First-principles data

We ran r2SCAN+rVV10 on the (321) face of Sr<sub>2</sub>AuSb (Fm-3m, no. 225) and found that its E<sub>surf</sub> is 0.7 J m⁻². We ran r2SCAN+rVV10 on the (110) surface of Al11O15N (Cm) and found that its E<sub>surf</sub> is 2.0 J m⁻². When the (210) surface of Ba2AlSbS5 (Pnma) is calculated with r2SCAN+rVV10, the E<sub>surf</sub> is 0.4 J m⁻². When the (010) face of Ca<sub>2</sub>CdAs<sub>2</sub> (Cmc2<sub>1</sub>, no. 36) is calculated with r2SCAN+rVV10, the E<sub>surf</sub> is 1.0 J m⁻². We ran r2SCAN meta-GGA on the (10-11) surface of Li2Ta4O11 (R-3c) and found that its E<sub>surf</sub> is 1.2 J m⁻². We ran r2SCAN meta-GGA on the (20-21) face of TiCo<sub>6</sub>Ge<sub>6</sub> (P6/mmm, no. 191) and found that its E<sub>surf</sub> is 1.6 J m⁻². We ran r2SCAN meta-GGA on the (101) face of LiSi<sub>2</sub>P<sub>3</sub> (Cc, no. 9) and found that its E<sub>surf</sub> is 0.8 J m⁻². When the (110) face of Li<sub>4</sub>Al<sub>3</sub>Cr<sub>3</sub>Sb<sub>2</sub>O<sub>16</sub> (Cm, no. 8) is calculated with r2SCAN+U (remark: may be polar), the E<sub>surf</sub> is 2.0 J m⁻². When the (10-10) face of C14 WBe<sub>2</sub> is calculated with r2SCAN meta-GGA, the E<sub>surf</sub> is 3.5 J m⁻². When the (101) face of In<sub>2</sub>BiP (I-42d, no. 122) is calculated with r2SCAN meta-GGA, the E<sub>surf</sub> is 0.6 J m⁻². When the (01-15) face of Mg<sub>2</sub>TeSe (R3m, no. 160) is calculated with r2SCAN meta-GGA (remark: may be polar), the E<sub>surf</sub> is 0.6 J m⁻². When the (10-13) face of MnCo<sub>3</sub>Ge<sub>2</sub> (P-3m1, no. 164) is calculated with r2SCAN meta-GGA, the E<sub>surf</sub> is 1.6 J m⁻². We ran r2SCAN meta-GGA on the (001) face of stannite-type Cu<sub>2</sub>MnGeTe<sub>4</sub> and found that its E<sub>surf</sub> is 0.4 J m⁻². When the (111) face of Ti<sub>6</sub>PtIn (Fm-3m, no. 225) is calculated with r2SCAN meta-GGA, the E<sub>surf</sub> is 1.8 J m⁻². When the (131) surface of PrCuGe2 (Cmcm) is calculated with r2SCAN meta-GGA, the E<sub>surf</sub> is 0.9 J m⁻². When the (1-10) face of C<sub>16</sub>H<sub>12</sub>N<sub>2</sub>ClF (P-1, no. 2) is calculated with r2SCAN+rVV10, the E<sub>surf</sub> is 0.2 J m⁻². We ran r2SCAN+rVV10 on the (210) face of pyrite-type magnesium ditelluride and found that its E<sub>surf</sub> is 0.5 J m⁻². When the (221) surface of Hf2MoSi2 (P4/mbm) is calculated with r2SCAN meta-GGA, the E<sub>surf</sub> is 2.4 J m⁻². When the (01-12) face of Zr<sub>2</sub>NiAl<sub>3</sub> (R-3m, no. 166) is calculated with r2SCAN meta-GGA, the E<sub>surf</sub> is 2.0 J m⁻². We ran r2SCAN meta-GGA on the (110) face of MoSi2-type Ti<sub>2</sub>Pd (I4/mmm, no. 139) and found that its E<sub>surf</sub> is 2.1 J m⁻². We ran r2SCAN+rVV10 on the (10-11) face of Ba<sub>2</sub>H<sub>3</sub>I (P-3m1, no. 164) (remark: may be polar) and found that its E<sub>surf</sub> is 0.6 J m⁻². When the (001) face of LiCaP (Pnma, no. 62) is calculated with r2SCAN meta-GGA, the E<sub>surf</sub> is 0.9 J m⁻². We ran r2SCAN meta-GGA on the (210) face of cubic perovskite BaMoO<sub>3</sub> and found that its E<sub>surf</sub> is 1.5 J m⁻². We ran r2SCAN meta-GGA on the (210) face of MnGa<sub>2</sub> (P4/mmm, no. 123) (remark: perhaps lowered by a distortion) and found that its E<sub>surf</sub> is 1.1 J m⁻².